Computed values

| Compound | Space group | Method | Result |
|---|---|---|---|
| Ti4InC2Bi | P-6m2 | r2SCAN | Vzz(Bi) -58.9 ×10²¹ V/m²; asymmetry parameter of the electric field gradient at Bi 0.00; size of the Bi NMR quadrupolar coupling CQ 601 MHz; highest pure quadrupole resonance frequency of bismuth 100 MHz |
| La3SbSe6 | Cmc21 | r²SCAN+rVV10 | minimum antimony–selenium bond distance d_min 2.63 angstrom; minimum lanthanum–selenium bond distance d_min 2.95 angstrom |
| CaCu4Ga6 | P-6m2 | r2SCAN | ⟨V_Bader⟩(Ca) 14.1 Å^3; ⟨V_Bader⟩(Cu) 14.9 Å^3; ⟨V_Bader⟩(Ga) 16.5 Å^3 |
| BaCuBe2F8 | C2/m | r2SCAN | minimum beryllium–fluorine bond distance d_min 1.54 angstrom; minimum copper–fluorine bond distance d_min 1.86 angstrom; minimum barium–fluorine bond distance d_min 2.65 angstrom |
| Cu4AuSb | F-43m | r2SCAN | volume per atom 14.3 Å3/atom |
| TlNiMo2O8 | P-3m1 | r²SCAN+U | hole effective mass mh* in the (001) plane 4.3 m_e; effective hole mass along the crystallographic c axis 1.7 m_e |
| LuZn12 | I4/mmm | r2SCAN | mean net atomic charge of Lu from Bader analysis 1.58 e; mean net atomic charge of Zn from Bader analysis -0.13 e |
| PrCuS2 | P2_1/c | r2SCAN | energy offset between the first and second valence bands 0.00 eV |
| Y2FeAlO6 | P2_1/c | r²SCAN+U | distance to the convex hull 16 meV atom⁻¹; D_calc 5.50 g/cc |
| Sr2MgIr3Sn4 | P-4m2 | r2SCAN | reflectivity (450 nm) 38 %; reflectivity (550 nm) 54 %; reflectivity (633 nm) 54 %; reflectivity (650 nm) 55 % |
| C18H12BeN2O2S2 | Aea2 | r²SCAN+rVV10 | b-axis hole mass mh,b 3.2 m_e; hole effective mass along a 12 m_e; effective hole mass along the crystallographic c axis 21 m_e |
| SrTeF6 | C2/m | r2SCAN | minimum tellurium–fluorine bond distance d_min 2.06 angstrom; minimum strontium–fluorine bond distance d_min 2.49 angstrom |
| Zr2PdCu2 | P4/mbm | r2SCAN | ωp 3.64 eV; r.m.s. Fermi speed 3.20 ×10⁵ m/s; interconnect figure of merit ρλ 12.5 ×10⁻¹⁶ Ω m²; lowest Drude plasma frequency 2.96 eV; Drude plasma energy (maximum over directions) 4.70 eV; resistivity × MFP along the best axis 7.69 ×10⁻¹⁶ Ω m² |
| LaY2N3 | C2/m | r2SCAN | Vzz(La) -2.84 ×10²¹ V/m²; asymmetry parameter of the electric field gradient at La 0.11; size of the La NMR quadrupolar coupling CQ 14.2 MHz; highest pure quadrupole resonance frequency of lanthanum 3.03 MHz |
| Nb4AuC3 | P6_3/mmc | r2SCAN | DOS at the Fermi level 0.48 per eV per atom |
| Mg4Rh3Au | R-3m | r2SCAN | calculated bandgap energy 0.00 eV |
| KCo2PdBr8 | P-1 | r²SCAN+U+rVV10 | m*h (14° off [1−1−1]) 1.0 m_e; hole mass mh at 27° off the b-axis 2.4 m_e; m*h (21° off [1−11]) 5.4 m_e |
| Sc10Ge3Sb3 | P-62m | r2SCAN | L* (CIELAB colour) 73; a* -1; CIELAB b* 4; chroma in the CIE L*a*b* colour space 4 |
| Li2Pt | P6/mmm | r2SCAN | DOS at the Fermi level 0.22 per eV per atom |
| Sr2MgZn2Sn2(PO4)4 | P1 | r2SCAN | formation enthalpy -2.39 eV atom⁻¹ |
| RuAl2 | Fddd | r2SCAN | effective electron mass in the c direction 0.91 m_e; effective electron mass in the b direction 1.5 m_e; electron effective mass along a 2.1 m_e |
| Sc2O(TeO3)2 | C2/c | r2SCAN | formation enthalpy -2.28 eV atom⁻¹ |
| cubic Laves phase PuNi2 | - | r2SCAN | mean net atomic charge of Pu from Bader analysis 0.96 e; mean net atomic charge of Ni from Bader analysis -0.48 e |
| LiSrN | Pnma | r2SCAN | hole effective mass along a 1.4 m_e; effective hole mass along the crystallographic c axis 3.8 m_e; b-axis hole mass mh,b 11 m_e |